Computed values

the gas-phase protolysis Rh(CH2CHCH2)(CO)2 + N2H4 → Rh(NH2NH)(CO)2 + CH3CHCH2 | transition-state theory with Eckart tunneling on ωB97M-V//ωB97X-D3(BJ) (remark: this method missed its lab check on rates) | log10 of the per-collision reaction probability at 100 °C in the high-pressure limit -16.3 | log10 of the per-collision reaction probability at 200 °C in the high-pressure limit -14.0 | log10 of the per-collision reaction probability at 300 °C in the high-pressure limit -12.5 | log10 of the per-collision reaction probability at 400 °C in the high-pressure limit -11.4
amorphous Si2N2O functionalized with NH2 at 1.7/nm², OH at 3.4/nm² and NH at 3.4/nm², reaction O-H* + HfCl4 → O-HfCl3* + HCl, 10 Pa gas pressure, 1.18 nm² cell | transition-state theory on HSE06-D3(BJ)//r2SCAN+rVV10 (remark: r2SCAN+rVV10 missed its lab check on sticking probabilities; its edge-sharing tetrahedra may be unusually reactive; one patch of a glass that a learned potential made; the saddle may be that of another motion; the slab has a lower form) | log10 of the reaction probability at 250 °C 0.0
gas-phase reaction MoOF4 + SiCl(OSiH3)3 → MoOClF3 + SiF(OSiH3)3, second reactant: a molecular model of a chloride; surface modeled: silica | transition-state theory with Eckart tunneling on ωB97M-V//ωB97X-D3(BJ) (remark: not checked against measurements) | log10 of the per-collision reaction probability at 100 °C in the high-pressure limit -15.4 | log10 of the per-collision reaction probability at 200 °C in the high-pressure limit -13.6 | log10 of the per-collision reaction probability at 300 °C in the high-pressure limit -12.4 | log10 of the per-collision reaction probability at 400 °C in the high-pressure limit -11.5
gas-phase addition of H2 to MoO2F2 to form MoH(O)(OH)F2 | transition-state theory with Eckart tunneling on ωB97M-V//ωB97X-D3(BJ) (remark: not checked against measurements; may be far slower at low pressure) | log10 of the per-collision reaction probability at 100 °C in the high-pressure limit -24.5 | log10 of the per-collision reaction probability at 200 °C in the high-pressure limit -20.3 | log10 of the per-collision reaction probability at 300 °C in the high-pressure limit -17.4 | log10 of the per-collision reaction probability at 400 °C in the high-pressure limit -15.3
clean TiN(100) surface, reaction [C4H4N]* + Ru(tmm)(CO)3 → [C4H4N]Ru(tmm)(CO)2* + CO (Ru(tmm)(CO)3 = tricarbonyl(trimethylenemethane)ruthenium) at a full inhibitor layer of pyrrole (bound by pyrrole → C4H4N* + ½ H2; 3.9 per nm²), 10 Pa gas pressure, 1.78 nm² cell | transition-state theory on rev-vdW-DF2//r2SCAN+rVV10 (remark: not checked against measurements; a higher saddle may lie on the way; from a constrained structure, not a true saddle; with estimated vibrations) | log10 of the reaction probability at 250 °C -23.5
Si(100)-(2×1), with one H on each dimer atom, reaction Mo(C6H6)2 → Mo(C6H6)* + C6H6, 1.18 nm² cell, gas at 10 Pa | transition-state theory on HSE06-D3(BJ)//r2SCAN+rVV10 (remark: r2SCAN+rVV10 missed its lab check on sticking probabilities; a lower path may exist; a structure isn't fully relaxed; other bonds change too; the saddle covers only part of the step) | log10 of the reaction probability at 250 °C -14.6
reaction RhCl(CO)2(g) + SiH2Cl2(g) → Rh(SiHCl2)(CO)2(g) + HCl(g) | transition-state theory with Eckart tunneling on ωB97M-V//ωB97X-D3(BJ) (remark: not checked against measurements; a lower saddle may exist) | log10 of the per-collision reaction probability at 100 °C in the high-pressure limit -5.4 | log10 of the per-collision reaction probability at 200 °C in the high-pressure limit -5.4 | log10 of the per-collision reaction probability at 300 °C in the high-pressure limit -5.3 | log10 of the per-collision reaction probability at 400 °C in the high-pressure limit -5.3
clean Mo(110), reaction GaCl3 → GaCl2* + Cl* at a full inhibitor layer of (dimethylamino)trimethylsilane (bound by SiMe3(NMe2) → SiC5H14N* + ½ H2; 2.0 per nm²), less one molecule per cell,, 10 Pa gas pressure, 1.54 nm² cell | transition-state theory on r2SCAN+rVV10 (remark: not checked against measurements; an upper limit; with estimated vibrations) | log10 of the reaction probability at 250 °C 0.0
Ru(0001) with a (2×2) overlayer of 0.25 ML O in hcp hollow sites, reaction MoOCl4 → MoOCl3* + Cl*, 10 Pa gas pressure, 1.01 nm² cell | transition-state theory on r2SCAN+rVV10 (remark: this method missed its lab check on sticking probabilities; an upper limit; no saddle was found) | log10 of the reaction probability at 250 °C 0.0
bare C54-TiSi2(001), reaction [C4H9S]* + MoCl5 → Cl* + [C4H9S]MoCl4 at a full inhibitor layer of butanethiol (bound by BuSH → C4H9S* + H*; 5.1 per nm²), less one molecule per cell,, 1.57 nm² cell, gas at 10 Pa | transition-state theory on rev-vdW-DF2//r2SCAN+rVV10 (remark: not checked against measurements; no saddle was found; the products lie above the transition state; the slab has a lower form; with estimated vibrations) | log10 of the reaction probability at 400 °C -0.3
gas-phase reaction HfI4 + cyclo[NHSiH2NHSiH2] → Hf(cyclo[NSiH2NHSiH2])I3 + HI, second reactant: a molecular model of a silazane ring of two Si; surface modeled: silicon nitride | transition-state theory with Eckart tunneling on ωB97M-V//ωB97X-D3(BJ) (remark: not checked against measurements; a structure keeps a stray imaginary mode) | log10 of the per-collision reaction probability at 100 °C in the high-pressure limit -10.6 | log10 of the per-collision reaction probability at 200 °C in the high-pressure limit -9.5 | log10 of the per-collision reaction probability at 300 °C in the high-pressure limit -8.8 | log10 of the per-collision reaction probability at 400 °C in the high-pressure limit -8.2
gas-phase reaction HfCl4 + C6H5OH → Hf(OC6H5)Cl3 + HCl, second reactant: a molecular model of a phenolic hydroxyl; surface modeled: an oxidised carbon mask, or a resist | transition-state theory with Eckart tunneling on ωB97M-V//ωB97X-D3(BJ) (remark: not checked against measurements) | log10 of the per-collision reaction probability at 100 °C in the high-pressure limit -5.9 | log10 of the per-collision reaction probability at 200 °C in the high-pressure limit -5.8 | log10 of the per-collision reaction probability at 300 °C in the high-pressure limit -5.6 | log10 of the per-collision reaction probability at 400 °C in the high-pressure limit -5.5